{"compound": "SiO2-MgO glass (molar ratio 80:20)", "method": "r2SCAN with HSE06's shift", "remark": "a learned potential made the glass", "calculated Tauc band gap [eV]": 6.52, "n(633 nm)": 1.508}
{"compound": "Al2O3-La2O3-Y2O3 glass (molar ratio 49:36:15)", "method": "r2SCAN with HSE06's shift", "remark": "a learned potential made the glass", "calculated Tauc band gap [eV]": 5.71, "n(633 nm)": 1.873}
{"compound": "Se39Te35Ge20Sn6 glass", "method": "r2SCAN with HSE06's shift", "remark": "a learned potential made the glass; this method failed a lab check: Tauc gap, between like materials", "calculated Tauc band gap [eV]": 0.907}
{"compound": "Se95Sn5 glass", "method": "r2SCAN+rVV10", "remark": "a learned potential made the glass", "mass density [g cm⁻³]": 4.280, "Young modulus [GPa]": 12.4, "average coordination number": 2.12, "average bond distance [Å]": 2.401, "per-atom formation energy [eV/atom]": 0.0446}
{"compound": "Ge47S29Te24 glass", "method": "r2SCAN with HSE06's shift", "remark": "a learned potential made the glass", "n(1550 nm)": 3.814}
{"compound": "amorphous Sn12Ga10Te52S26", "method": "r2SCAN+rVV10", "remark": "a learned potential made the glass", "mass density [g cm⁻³]": 5.121, "Young modulus [GPa]": 24.1, "average coordination number": 2.63, "average bond distance [Å]": 2.644, "per-atom formation energy [eV/atom]": -0.194}
{"compound": "Al2O3-ZrO2-HfO2-Y2O3 glass (molar ratio 43.4:38.2:14.7:3.7)", "method": "DFT-r2SCAN", "remark": "a learned potential made the glass", "total dielectric constant (electronic + ionic)": 13.5}
{"compound": "Se59As19Te17S5 glass", "method": "r2SCAN+rVV10", "remark": "a learned potential made the glass", "mass density [g cm⁻³]": 4.555, "Young modulus [GPa]": 15.5, "average coordination number": 2.24, "average bond distance [Å]": 2.463, "per-atom formation energy [eV/atom]": 0.0333}
{"compound": "amorphous In41Sn36Ga23 oxide", "method": "r2SCAN+rVV10", "remark": "a learned potential made the glass", "mass density [g cm⁻³]": 6.433, "Young modulus [GPa]": 120, "cation coordination number (mean)": 5.54, "average bond distance [Å]": 2.074, "per-atom formation energy [eV/atom]": -1.82}
{"compound": "Ta2O5-TiO2-Al2O3 glass (molar ratio 34.8:55.1:10.1)", "method": "r2SCAN with HSE06's shift", "remark": "a learned potential made the glass", "calculated Tauc band gap [eV]": 4.30, "n(633 nm)": 2.114}
{"compound": "amorphous Si93Zr7 oxynitride with 19% N", "method": "r2SCAN with HSE06's shift", "remark": "a learned potential made the glass", "calculated Tauc band gap [eV]": 5.27, "n(633 nm)": 1.606}
{"compound": "amorphous Sn73Zr27 oxide", "method": "DFT-r2SCAN", "remark": "a learned potential made the glass", "total dielectric constant (electronic + ionic)": 14.6}
{"compound": "non-crystalline Mo58Cu23Zr19", "method": "DFT-r2SCAN", "remark": "a learned potential made the glass", "mass density [g cm⁻³]": 8.897, "average coordination number": 12.5, "average bond distance [Å]": 2.871, "per-atom formation energy [eV/atom]": 0.222}
{"compound": "amorphous Zn53Ge25Ga13Sn9 oxide", "method": "r2SCAN with HSE06's shift", "remark": "a learned potential made the glass", "n(633 nm)": 1.919}
{"compound": "SiO2-SrO-Al2O3 glass (molar ratio 56.5:30.5:13)", "method": "DFT-r2SCAN", "remark": "a learned potential made the glass", "total dielectric constant (electronic + ionic)": 7.34}
{"compound": "HfO2-SiO2-ZrO2 glass (molar ratio 65:18:17)", "method": "r2SCAN with HSE06's shift", "remark": "a learned potential made the glass", "calculated Tauc band gap [eV]": 5.49, "n(633 nm)": 2.018}
{"compound": "Nb2O5-La2O3 glass (molar ratio 68:32)", "method": "DFT-r2SCAN", "remark": "a learned potential made the glass", "total dielectric constant (electronic + ionic)": 21.4}
{"compound": "amorphous Si35N33H21C11 at 2.278 g/cm³", "method": "DFT-r2SCAN", "remark": "a learned potential made the glass", "total dielectric constant (electronic + ionic)": 6.84}
{"compound": "ZnO-SnO2-In2O3-Ga2O3 glass (molar ratio 37.2:34.6:15.4:12.8)", "method": "r2SCAN with HSE06's shift", "remark": "a learned potential made the glass", "n(633 nm)": 2.054}
{"compound": "amorphous Si oxynitride with 20% N", "method": "DFT-r2SCAN", "remark": "a learned potential made the glass", "calculated energy gap including band tails [eV]": 3.88}
{"compound": "HfO2-Y2O3-La2O3 glass (molar ratio 62.1:21.4:16.6)", "method": "r2SCAN+rVV10", "remark": "a learned potential made the glass", "mass density [g cm⁻³]": 7.470, "Young modulus [GPa]": 129, "cation coordination number (mean)": 6.56, "average bond distance [Å]": 2.270, "per-atom formation energy [eV/atom]": -3.80}
{"compound": "ZnO-In2O3-Ga2O3 glass (24.8 mol% In2O3 and 21.2 mol% Ga2O3, balance ZnO)", "method": "DFT-r2SCAN", "remark": "a learned potential made the glass", "total dielectric constant (electronic + ionic)": 13.7}
{"compound": "Te49Ge22Sb22Ga7 glass", "method": "r2SCAN with HSE06's shift", "remark": "a learned potential made the glass", "n(1550 nm)": 4.751}
{"compound": "amorphous As46Ge20Se34", "method": "r2SCAN with HSE06's shift", "remark": "a learned potential made the glass", "n(1550 nm)": 3.302}